Simulation summary

r2SCAN with HSE06 band edges gives Mg_Lu in Lu3B5O12 in Pmna, No. 53 (8i site, fractional coordinates 0.14, 0.0, 0.31, growth regime where this defect forms most readily) (remark: further charges may be stable) a formation energy at the VBM for charge state 0 of 1.34 eV and a formation energy at the VBM for charge state -1 of 2.72 eV. r2SCAN with HSE06 band edges predicts that V_O in orthorhombic CaGeO3 perovskite (8d site (0.21, 0.54, 0.71)) has a (1+/2+) level relative to the valence band maximum of 3.06 eV, a (1+/2+) level's depth below the conduction band minimum of 0.83 eV, a (0/1+) level relative to the valence band maximum of 3.07 eV and a (0/1+) level's depth below the conduction band minimum of 0.81 eV.